compound	symmetry	theory	N_3d(EF) of Ti in states/(eV·Ti atom)	N_5d(EF) of W in states/(eV·W atom)	N_4d(EF) of Ru in states/(eV·Ru atom)	N_2p(EF) of B in states/(eV·B atom)
B₂Ru₅TiW₂	P4/mbm, tetragonal	r²SCAN	0.11	0.90	0.26	0.019